DFT results

Task: estimate the DFT (PBEsol) result for ordered In₀.₂Al₀.₈Sb (R3m).
Answer: formation energy -0.09 eV per atom